First-principles data

bixbyite Y$_2$O$_3$ exposing an adsorbate-free (111) plane, surface Y atom (bonded to 5 O; 0.8 Å below the surface's top heavy atom; one of 12 alike); PBEsol ΔSCF on r2SCAN+rVV10 geometries (remark: its lab check passed, but had no case like this; less sure for a transition metal in a compound); Y 3d5/2 core-level shift with respect to the substrate line: 0.03 eV